* cyclo[C(CC)CHCHC(CH2)CHCH]* + O* → cyclo[C(CC)CHCHC(CH)CHCH]* + OH* on Ru(0001): harmonic transition-state theory on r2SCAN+rVV10//rev-vdW-DF2 (remark: the same calculation in rev-vdW-DF2 missed its lab check on barriers) log10 of the forward rate constant in site⁻¹ s⁻¹ at 200 °C and unit coverages -4.4, log10 of the forward rate constant in site⁻¹ s⁻¹ at 300 °C and unit coverages -1.4, log10 of the forward rate constant in site⁻¹ s⁻¹ at 400 °C and unit coverages 0.8, log10 of the reverse reaction rate per site in s⁻¹ at unit coverages and 300 °C 4.9
* conversion of adsorbed CCHCH2CHCCH2CH2CHO and adsorbed oxygen into adsorbed CCHCH2CHCCH2CH2CO and adsorbed OH on Ir(111): harmonic transition-state theory on optB88-vdW//rev-vdW-DF2 (remark: the same calculation in rev-vdW-DF2 missed its lab check on barriers) log10 of the forward rate constant in site⁻¹ s⁻¹ at 200 °C and unit coverages 7.0, log10 of the forward rate constant in site⁻¹ s⁻¹ at 300 °C and unit coverages 8.1, log10 of the forward rate constant in site⁻¹ s⁻¹ at 400 °C and unit coverages 8.9, log10 of the reverse reaction rate per site in s⁻¹ at unit coverages and 300 °C 2.8
* reaction Mo(cyclo[CCHCHCHCH])(Cp)* → Mo(Cp)* + cyclo[CCHCHCHCH]* on Mo(111): harmonic transition-state theory on r2SCAN+rVV10//rev-vdW-DF2 (remark: the same calculation in rev-vdW-DF2 missed its lab check on barriers) decadic logarithm of the forward rate coefficient in s⁻¹ at 200 °C 5.6, decadic logarithm of the forward rate coefficient in s⁻¹ at 300 °C 7.0, decadic logarithm of the forward rate coefficient in s⁻¹ at 400 °C 7.9, log10 of the reverse reaction rate per site in s⁻¹ at unit coverages and 300 °C 1.8
* Ta(NH)Cl2* → TaCl2* + NH* on the N-terminated ε-TaN(10-11) surface: harmonic transition-state theory on RPBE//rev-vdW-DF2 (remark: the saddle has no imaginary mode on a rigid slab; the barrier may be far too high, as the path may not begin at the reactant's lowest pose) decadic logarithm of the forward rate coefficient in s⁻¹ at 200 °C 2.3, decadic logarithm of the forward rate coefficient in s⁻¹ at 300 °C 4.1, decadic logarithm of the forward rate coefficient in s⁻¹ at 400 °C 5.4, log10 of the reverse reaction rate per site in s⁻¹ at unit coverages and 300 °C 7.4
* reaction RhO(hfac)* → Rh(hfac)* + O* on Rh(111), hfac: hexafluoroacetylacetonate: harmonic transition-state theory on rev-vdW-DF2 (remark: this method missed its lab check on barriers) decadic logarithm of the forward rate coefficient in s⁻¹ at 200 °C 7.7, decadic logarithm of the forward rate coefficient in s⁻¹ at 300 °C 8.7, decadic logarithm of the forward rate coefficient in s⁻¹ at 400 °C 9.3, log10 of the reverse reaction rate per site in s⁻¹ at unit coverages and 300 °C 9.7
* decomposition of chemisorbed or physisorbed CH3CHCH2 to surface-bound CH3CHCH and H on Al/Rh-terminated RhAl(110): harmonic transition-state theory on optB88-vdW//rev-vdW-DF2 (remark: the same calculation in rev-vdW-DF2 missed its lab check on barriers) decadic logarithm of the forward rate coefficient in s⁻¹ at 200 °C 6.5, decadic logarithm of the forward rate coefficient in s⁻¹ at 300 °C 7.6, decadic logarithm of the forward rate coefficient in s⁻¹ at 400 °C 8.4, log10 of the reverse reaction rate per site in s⁻¹ at unit coverages and 300 °C 8.8, log10 of the probability of reaction per surface impingement from the gas at 300 °C -1.5
* elementary step CH3* → CH2* + H* on the Ni-terminated (100) surface of δ-Ni2Si (axes b < a < c): harmonic transition-state theory on r2SCAN+rVV10//rev-vdW-DF2 (remark: the same calculation in rev-vdW-DF2 missed its lab check on barriers; the saddle has no imaginary mode on a rigid slab) decadic logarithm of the forward rate coefficient in s⁻¹ at 200 °C 6.1, decadic logarithm of the forward rate coefficient in s⁻¹ at 300 °C 7.3, decadic logarithm of the forward rate coefficient in s⁻¹ at 400 °C 8.2, log10 of the reverse reaction rate per site in s⁻¹ at unit coverages and 300 °C 10.6
* decomposition of chemisorbed or physisorbed CH2CHCH2 to surface-bound CH2CHCH and H on Al/Ni-terminated NiAl(110): harmonic transition-state theory on r2SCAN+rVV10//rev-vdW-DF2 (remark: the same calculation in rev-vdW-DF2 missed its lab check on barriers) decadic logarithm of the forward rate coefficient in s⁻¹ at 200 °C 5.6, decadic logarithm of the forward rate coefficient in s⁻¹ at 300 °C 6.8, decadic logarithm of the forward rate coefficient in s⁻¹ at 400 °C 7.7, log10 of the reverse reaction rate per site in s⁻¹ at unit coverages and 300 °C 6.1
* the reaction Al(CH3)2(Cp)* → Al(CH3)(Cp)* + CH3* on Al-terminated Al3Ta(110): harmonic transition-state theory on rev-vdW-DF2 (remark: this method missed its lab check on barriers; only an estimate, as no saddle converged) decadic logarithm of the forward rate coefficient in s⁻¹ at 200 °C 6.8, decadic logarithm of the forward rate coefficient in s⁻¹ at 300 °C 7.9, decadic logarithm of the forward rate coefficient in s⁻¹ at 400 °C 8.6, log10 of the reverse reaction rate per site in s⁻¹ at unit coverages and 300 °C 8.4, log10 of the probability of reaction per surface impingement from the gas at 300 °C 0.0
* the reaction H2O* + I* → HI* + OH* on Al-terminated Al3Ti(110): harmonic transition-state theory on RPBE//rev-vdW-DF2 (remark: a lower minimum lies just before the saddle) log10 of the forward rate constant in site⁻¹ s⁻¹ at 200 °C and unit coverages 5.4, log10 of the forward rate constant in site⁻¹ s⁻¹ at 300 °C and unit coverages 6.5, log10 of the forward rate constant in site⁻¹ s⁻¹ at 400 °C and unit coverages 7.3
* the reaction CH3CH2CH2CH2* → CH3CH2CH2CH* + H* on Si-terminated C49-TiSi2(021) (axes a < c < b): harmonic transition-state theory on optB88-vdW//rev-vdW-DF2 (remark: the same calculation in rev-vdW-DF2 missed its lab check on barriers) decadic logarithm of the forward rate coefficient in s⁻¹ at 200 °C 4.4, decadic logarithm of the forward rate coefficient in s⁻¹ at 300 °C 6.0, decadic logarithm of the forward rate coefficient in s⁻¹ at 400 °C 7.1, log10 of the reverse reaction rate per site in s⁻¹ at unit coverages and 300 °C 8.8
* HCl(ad) → Cl(ad) + H(ad) on IrSi(011) (Si termination, b < a < c): harmonic transition-state theory on r2SCAN+rVV10//rev-vdW-DF2 (remark: the same calculation in rev-vdW-DF2 missed its lab check on barriers) decadic logarithm of the forward rate coefficient in s⁻¹ at 200 °C 12.1, decadic logarithm of the forward rate coefficient in s⁻¹ at 300 °C 12.1, decadic logarithm of the forward rate coefficient in s⁻¹ at 400 °C 12.1, log10 of the reverse reaction rate per site in s⁻¹ at unit coverages and 300 °C -1.4, log10 of the probability of reaction per surface impingement from the gas at 300 °C 0.0
* reaction Mo(N(CH3)2)2* + H* → Mo(N(CH3)2)* + HN(CH3)2* on Mo/N-terminated β-Mo2N(001): harmonic transition-state theory on RPBE//rev-vdW-DF2 (remark: the saddle is only one stage's, and another may be higher; DFT didn't follow the whole path) log10 of the forward rate constant in site⁻¹ s⁻¹ at 200 °C and unit coverages -4.4, log10 of the forward rate constant in site⁻¹ s⁻¹ at 300 °C and unit coverages -1.3, log10 of the forward rate constant in site⁻¹ s⁻¹ at 400 °C and unit coverages 0.9, log10 of the reverse reaction rate per site in s⁻¹ at unit coverages and 300 °C 6.3
* dehydrogenation of Hacac* to acac* and H* over Co(0001), Hacac: acetylacetone (enol), acac: acetylacetonate: harmonic transition-state theory on rev-vdW-DF2 (remark: this method missed its lab check on barriers) decadic logarithm of the forward rate coefficient in s⁻¹ at 200 °C 7.6, decadic logarithm of the forward rate coefficient in s⁻¹ at 300 °C 8.6, decadic logarithm of the forward rate coefficient in s⁻¹ at 400 °C 9.4, log10 of the reverse reaction rate per site in s⁻¹ at unit coverages and 300 °C 2.0, log10 of the probability of reaction per surface impingement from the gas at 300 °C -0.8
* SiHI_ads → SiI_ads + H_ads on silicon-terminated tetragonal MoSi2(112): harmonic transition-state theory on RPBE//rev-vdW-DF2 (remark: the surface itself rearranges) decadic logarithm of the forward rate coefficient in s⁻¹ at 200 °C 7.0, decadic logarithm of the forward rate coefficient in s⁻¹ at 300 °C 8.1, decadic logarithm of the forward rate coefficient in s⁻¹ at 400 °C 8.8, log10 of the reverse reaction rate per site in s⁻¹ at unit coverages and 300 °C 5.7
* elementary step SiH2N(C(CH3)(NCH(CH3)2))(CH(CH3)2)* → SiHN(C(CH3)(NCH(CH3)2))(CH(CH3)2)* + H* over Cu(111): harmonic transition-state theory on RPBE//rev-vdW-DF2 decadic logarithm of the forward rate coefficient in s⁻¹ at 200 °C 6.1, decadic logarithm of the forward rate coefficient in s⁻¹ at 300 °C 7.3, decadic logarithm of the forward rate coefficient in s⁻¹ at 400 °C 8.2, log10 of the reverse reaction rate per site in s⁻¹ at unit coverages and 300 °C 7.8
* the reaction SiClF3* → SiF3* + Cl* on Si-terminated PtSi(011) (axes b < a < c): harmonic transition-state theory on r2SCAN+rVV10//rev-vdW-DF2 (remark: the same calculation in rev-vdW-DF2 missed its lab check on barriers) decadic logarithm of the forward rate coefficient in s⁻¹ at 200 °C 6.4, decadic logarithm of the forward rate coefficient in s⁻¹ at 300 °C 7.4, decadic logarithm of the forward rate coefficient in s⁻¹ at 400 °C 8.1, log10 of the reverse reaction rate per site in s⁻¹ at unit coverages and 300 °C -5.6, log10 of the probability of reaction per surface impingement from the gas at 300 °C -5.8
* the reaction SiF(CH3)2* → Si(CH3)2* + F* on W(110): harmonic transition-state theory on r2SCAN+rVV10//rev-vdW-DF2 (remark: the same calculation in rev-vdW-DF2 missed its lab check on barriers) decadic logarithm of the forward rate coefficient in s⁻¹ at 200 °C 7.9, decadic logarithm of the forward rate coefficient in s⁻¹ at 300 °C 8.8, decadic logarithm of the forward rate coefficient in s⁻¹ at 400 °C 9.5, log10 of the reverse reaction rate per site in s⁻¹ at unit coverages and 300 °C 8.7
* splitting of adsorbed cyclo[CH(SiH2)CHCHCHCH] into adsorbed Cp and adsorbed SiH2 on the Co/Si-terminated (100) facet of CoSi: harmonic transition-state theory on RPBE//rev-vdW-DF2 decadic logarithm of the forward rate coefficient in s⁻¹ at 200 °C 6.4, decadic logarithm of the forward rate coefficient in s⁻¹ at 300 °C 7.7, decadic logarithm of the forward rate coefficient in s⁻¹ at 400 °C 8.7, log10 of the reverse reaction rate per site in s⁻¹ at unit coverages and 300 °C 8.4
* surface reaction TiCl4(ads) + H(ads) → TiCl3(ads) + HCl(ads) on N/Ti-terminated TiN(100): harmonic transition-state theory on optB88-vdW//rev-vdW-DF2 (remark: the same calculation in rev-vdW-DF2 missed its lab check on barriers; the saddle is only one stage's, and another may be higher; freeing the products takes more than this barrier; DFT didn't follow the whole path; a reactant or product has no intact minimum) log10 of the forward rate constant in site⁻¹ s⁻¹ at 200 °C and unit coverages -9.0, log10 of the forward rate constant in site⁻¹ s⁻¹ at 300 °C and unit coverages -5.0, log10 of the forward rate constant in site⁻¹ s⁻¹ at 400 °C and unit coverages -2.1
* splitting of surface-bound CH3CH2CH3 into surface-bound CH3CH2CH2 and one hydrogen adatom on the nickel/silicon-terminated (010) face of NiSi (b the shortest axis, c the longest): harmonic transition-state theory on rev-vdW-DF2 (remark: this method missed its lab check on barriers) decadic logarithm of the forward rate coefficient in s⁻¹ at 200 °C -0.2, decadic logarithm of the forward rate coefficient in s⁻¹ at 300 °C 1.9, decadic logarithm of the forward rate coefficient in s⁻¹ at 400 °C 3.3, log10 of the reverse reaction rate per site in s⁻¹ at unit coverages and 300 °C -2.1, log10 of the probability of reaction per surface impingement from the gas at 300 °C -10.7